DFT results

We ran r²SCAN on Al<sub>6</sub>Pt<sub>5</sub>Ca<sub>3</sub> (Pmmn) and found that its avg. Bader vol. (Ca) is 12.8 Å^3, its avg. Bader vol. (Pt) is 33.4 Å^3 and its avg. Bader vol. (Al) is 8.1 Å^3. When Hg<sub>2</sub>Cs<sub>3</sub>Br<sub>7</sub> (Cmmm) is calculated with r²SCAN+rVV10, the avg. Bader vol. (Cs) is 40.0 Å^3, the avg. Bader vol. (Hg) is 20.5 Å^3 and the avg. Bader vol. (Br) is 37.5 Å^3.